Simulation summary

Calculations on the point defect B_Si in 4H-silicon carbide [P6_3mc, #186] (on the hexagonal site of Si, net spin 1 μB at charge 0 and 0 μB at charge -1) with hybrid DFT (HSE06) yield a (0/-) defect level above the top of the valence band of 0.30 eV and a (0/-) defect level below the bottom of the conduction band of 2.84 eV. Experiment gives SiC (4H, P63mc) a defect level above the valence band of 0.35 eV (for B, acceptor, B on Si site) and a defect level above the valence band of 285 meV (for B, acceptor).

With optB88-vdW//r²SCAN+rVV10, we obtain for the reaction Ru(PhEt)(Et-chd·H)* + H2 → RuH(PhEt)* + Et-chd·H2 on methylated amorphous SiO2 (a model of SiOCH), with 2.8 Si-CH3 and 1.4 OH per nm², carrying the product of O-H* + Ru(PhEt)(Et-chd) → O-Ru(PhEt)(Et-chd·H)* (1.45 nm² cell) (remark: not checked against measurements; a higher saddle may lie on the way; a lower path may exist; an unconfirmed saddle; its electronic state is in doubt; one patch of a glass that a learned potential made; the slab may have a lower form) a barrier height measured from the adsorbed state of 1.30 eV and a ΔETS (vs. separated reactants) of 1.21 eV.

Calculations on aniline adsorbed on Mo (110), bare (1.12 nm² cell, gas at 10 Pa) with transition-state theory on rev-vdW-DF2//r²SCAN+rVV10 (remark: this method missed its lab check on desorption) yield a log10(θ) at adsorption-desorption equilibrium for the intact molecule, 250 °C, reactions ignored of 0.0.

With HSE06 ΔSCF on r²SCAN+rVV10 geometries, we obtain for a C atom (in C6H17HfN2O; bonded to 3 H and C; one of 2 alike) of the adsorbed product of the step O-Hf(NEtMe)3* + H2O → O-Hf(NEtMe)2(OH)* + HNEtMe (earlier: Hf(NEtMe)4 binds at O-H and loses NEtMe as HNEtMe) on hydroxylated monoclinic HfO2(-111), with 2.3 terminal OH and 2.3 bridging OH per nm² (coverage 0.76 per nm²) (remark: its lab check passed, but had no case like this; the product may have lower forms) a C 1s binding energy (referenced to the vacuum level of the adsorbate-free surface, calibrated to one measured line) of 290.04 eV.

Calculations on a surface Si atom (bonded to 3 Si, and to Hf of the adsorbate; 1.1 Å below the adsorbate-free surface's top heavy atom) beside reacted HfCl4 (split into Cl3Hf (on Si) and Cl (on Si)) on bare Si(111), with adatoms and rest atoms (2×2) (coverage 0.65 per nm²) with PBEsol ΔSCF on r²SCAN+rVV10 geometries (remark: its lab check passed, but had no case like this; the real surface's full reconstruction is left out; other products may be lower) yield a Si 2p3/2 binding energy (referenced to the vacuum level of the adsorbate-free surface, calibrated to one measured line) of 104.05 eV and a Si 2p3/2 BE shift from the substrate signal of -0.18 eV.

Calculations on tetrakis(dimethylamido)hafnium adsorbed on a full inhibitor layer of pyrrole (bound by pyrrole → C4H4N* + ½ H2; 4.7 per nm²), less one molecule per cell, on W (110), bare (1.48 nm² cell) with r²SCAN+rVV10 yield a shortest distance from the molecule's N to an inhibitor's H of 2.40 Å, a z(Hf, precursor) − z(top heavy atom, undisturbed layer) of 1.1 Å and a sum of the Bader net atomic charges over the adsorbed molecule of -0.01 e.

Calculations on planar-constrained hexagonal h-GaN with 4.17% of the cations replaced by Zn and 2.08% by Nb (stress-free, one quasi-random Ga45Zn2NbN48 cell) with r²SCAN+rVV10 (remark: not checked against measurements) yield a lattice constant a of 3.308 Å and a unit-cell parameter c of 4.719 Å.

With r²SCAN+rVV10//rev-vdW-DF2, we obtain for Ta(HCl)(NH)Cl3 adsorbed on the N-terminated (10-11) surface of ε-TaN (remark: the same calculation in rev-vdW-DF2 missed its lab check; some starts fell apart, so it may be short-lived) a reaction energy to form it from solid tantalum and gaseous HCl, NH3 and H2 of -7.55 eV.

With rev-vdW-DF2 on r²SCAN+rVV10 geometries, we obtain for one H2 molecule in amorphous carbon-doped silicon oxide (SiCOH) with a methyl/Si molar ratio of one third (represented by Si30C10O55H30) (at one cell's bottleneck, centred 2.01 Å from the nearest atom of the undisturbed glass, closest contact H to H 2.19 Å) (remark: not checked against measurements; the glass is a bond-switching model) a bottleneck energy of the easiest permeation path through the glass, relative to the permeant in vacuum of 0.03 eV and an Ea for diffusion (highest transition state on the easiest route through the glass vs. the most stable site) of 0.16 eV.

Calculations on the reaction SiH2CH3* + H* → SiH2* + CH4(g) (elimination from an adsorbed fragment; the group's CH3 leaves with the other site's H) at the two atoms of one dimer (Ge-SiH2CH3 and Ge-H) on otherwise H-covered Si(001)-2×1 (2.36 nm² cell) with RPBE//r²SCAN+rVV10 (remark: not checked against measurements) yield a ΔE‡ of 2.47 eV.

With transition-state theory on optB88-vdW//r²SCAN+rVV10, we obtain for the reaction MoO2Cl2 → MoOCl2* + O* at a full inhibitor layer of acetic acid (bound by AcOH → C2H3O2* + ½ H2; 7.6 per nm²), less one molecule per cell, on Ru (0001), bare (1.57 nm² cell, gas at 10 Pa) (remark: not checked against measurements; an unconfirmed saddle; the adsorbed precursor is ionized, so this holds only at about one per cell; with estimated vibrations) a lg(k/s⁻¹) for the reaction starting from the adsorbed state, 400 °C of 6.6.

With hybrid DFT (HSE06), we obtain for V_O near the interfaces of SiO2 on the two polar faces of 4H-SiC (0.4 Å into the amorphous SiO2 from interface 2, the C face, (000-1), of 4H-SiC against SiO2, total charge 0, reaction: Si-C + H2 → Si-H + H-C) (remark: one path at one site in one model; not checked against measurements) an EIS − E(site⁰) − E(H2, gas) of 0.72 eV, an ETS − E(site⁰) − E(H2, gas) of 1.58 eV and an energy of the final state with respect to the neutral site plus free H2 of -1.19 eV.

With HSE06 on r²SCAN geometries, we obtain for a Ga atom (bonded to 4 O; 3.60 Å from the defect) at an O vacancy holding two H (charge 0; as two H on metals; the missing O was bonded to 2 In, 1 Ga and 1 Zn; nearest metals In at 1.8 Å, Ga at 2.1 Å, Zn at 2.4 Å, In at 2.4 Å and In at 3.4 Å) in amorphous InGaZnO_x (In/Ga/Zn molar ratio 2/3/1) (remark: such values missed their lab check; a learned potential made the glass) a C_Q(⁷¹Ga) of -8.6 MHz.

With HSE06+rVV10 on r²SCAN+rVV10 geometries, we obtain for Cr single atom + V_Te(top) in free-standing 1H-MoTe2 monolayer (remark: the same calculation in r2SCAN+rVV10 missed its lab check) a binding energy at the global-minimum site with respect to the free atom, positive if bound of 3.23 eV, an energy of the transition state for crossing the sheet, with the free atom as zero of -0.17 eV, a ΔE_min (ref. adatom on pristine sheet) of -2.12 eV and an energy of the penetration transition state referenced to the adatom on the pristine sheet of 0.94 eV.

Calculations on Ge–Ge oxidation in Ge(GeH3)2(OH)–GeH3 (Ge cluster model) by CH3CO3H(aq) (3 further explicit waters, etchant at 1 mol/L, one-step oxidation) with LC-ωPBE-D3(BJ)/SMD//B3LYP-D4 (remark: this method missed its lab check; the change with temperature is unreliable; B3LYP-D4 and ωB97M-V disagree, so the saddle may be misplaced; ωB97M-V's barriers for Ge and SiGe are far above those from measured etch rates) yield a base-10 logarithm of the per-bond Eyring rate in s⁻¹ at 80 °C and an etchant concentration of 1 mol L⁻¹ of -11.9.

Calculations on an In atom (bonded to 6 O; 3.96 Å from the defect) at interstitial H (charge +1; as a hydroxyl; nearest metals In at 2.6 Å, In at 2.6 Å, Zn at 2.8 Å, Ga at 3.0 Å and Ga at 3.0 Å) in low-density a-InGaZnO4 model with ρ = 5.53 g·cm⁻³ with LAK on r²SCAN geometries (remark: such values missed their lab check, which had only other elements; a learned potential made the glass) yield a ¹¹⁵In quadrupolar coupling constant C_Q of -158 MHz.

With TASK, we obtain for Heusler LiAg2In (remark: not checked against measurements) a product of bulk resistivity and electron mean free path, ρ₀λ, for constant mean free path of 9.57 ×10⁻¹⁶ Ω m².

Calculations on an In atom (with a share of the trapped electrons; neighbours O at 2.10, 2.23 and 2.26 Å; nearest metal Zn at 2.55 Å; 2.17 Å from the defect) at an O vacancy holding one H (charge -1; as H on metal; the missing O was bonded to 2 In, 1 Ga and 1 Zn; nearest metals Ga at 2.0 Å, In at 2.2 Å, In at 2.2 Å, Zn at 2.3 Å and In at 3.4 Å) in amorphous InGaZnO_x (In/Ga/Zn molar ratio 5/1/3) with HSE06 ΔSCF on r²SCAN geometries (remark: not checked against measurements; a learned potential made the glass; it may ionize in a larger cell; metals trap two of the electrons, and in HSE06 such forms are almost never as stable as charge +1; without the cell's charged background, about 0.2 eV higher per unit of positive charge) yield an In 3d core-level binding energy shift relative to the In average in the defect-free film of -0.54 eV.

With r²SCAN+rVV10, we obtain for Ce-alloyed polar Pca2₁ ZrO2 with Ce on 12.5% of cation sites (stress-free, one quasi-random Zr28Ce4O64 cell, uniform polarization reversal with the polar and spacer layers swapping roles) an average displacement of the anions with respect to the cations of 0.531 Å and a path-averaged Z* per anion of -1.95 e.

With LC-ωPBE-D3(BJ)/SMD//B3LYP-D4, we obtain for Si–N bond cleavage by aqueous H2PO4⁻ in the silicon nitride cluster model Si(NH2)3-NHSiH3 (3 further explicit waters, etchant at 1 mol/L, associative path) (remark: this method missed its lab check) a G(reactant complex) − G(separated reactants) at 25 °C of 5.3 kJ mol⁻¹, a free energy of the Si–O bond-forming transition state TS1 relative to the isolated reactants at 25 °C of 24.2 kJ mol⁻¹, a Gibbs energy change from the separated reactants to the first intermediate (adduct) at 25 °C of -25.1 kJ mol⁻¹, a relative Gibbs energy of TS2 (hydrogen transfer, 25 °C, separated reactants as zero) of -18.4 kJ mol⁻¹, a relative Gibbs energy of the adduct INT2 (25 °C, separated reactants as zero) of -21.9 kJ mol⁻¹ and a Gibbs free energy change from the isolated reactants to transition state 3 (silicon–nitrogen bond scission) at 25 °C of 1.6 kJ mol⁻¹.

Calculations on the gas-phase reaction SiCl3(CH2CH2CH3) + Si(OH)3(Si(OH)3) → Si(OH)3(SiCl2(CH2CH2CH3)) + SiCl(OH)3 (second reactant: a molecular model of an oxygen vacancy, which is an Si-Si bond; surface modeled: silica) with r²SCAN-D4//ωB97X-D3(BJ) (remark: not checked against measurements; another of the model's groups binds in the highest saddle, which may lie too low) yield an enthalpy of the singlet transition state relative to the separated reactants at 298 K of 183.4 kJ mol⁻¹.

Calculations on rutile TiO2 with 1 Sn for Ti in 8 formula units ((110) film at -2% biaxial strain, space group C2/m, the ideal rutile cell's axes a ≤ b, single domain at 0 K and fixed strain) with DFT-PBEsol (remark: the same calculation in r2SCAN+rVV10 missed its lab check; undoped rutile TiO2 comes out much too soft) yield a large-signal out-of-plane permittivity over ±1 MV/cm of 85.3, an induced out-of-plane polarisation at a field of 1 MV/cm of 7.46 μC cm⁻² and an out-of-plane Wst at 1 MV/cm of 3.92 J/cm³.

With HSE06 + Boltzmann transport with a constant mean free path, we obtain for β-zirconium monosilicide [Cmcm, #63] (r2SCAN structure, axes c < a < b) (remark: the same calculation in r2SCAN missed its lab check) a nH(295 K) from the magnitude of the mean Hall coefficient of 0.580 ×10²² cm⁻³ and a Hall-effect mobility at 295 K per nm of carrier mean free path of 4.51 cm²/Vs.

Calculations on the reaction [C5H7O2]* + Hf(MeCp)2Me2 → Me* + [C5H7O2]Hf(MeCp)2Me (Hf(MeCp)2Me2 = dimethylbis(methylcyclopentadienyl)hafnium) at a full inhibitor layer of acetylacetone (enol) (bound by Hacac + NH2* → C5H7O2* + NH3; 3.4 per nm²) on amorphous Si3N4, surface groups: 4.3 NH2/nm² + 4.3 NH/nm² (1.16 nm² cell) with optB88-vdW//r²SCAN+rVV10 (remark: not checked against measurements; from a constrained structure, not a true saddle; its edge-sharing tetrahedra may be unusually reactive; one patch of a glass that a learned potential made; the slab has a lower form) yield a ΔETS (vs. separated reactants) of 3.36 eV and a barrier height measured from the adsorbed state of 4.35 eV.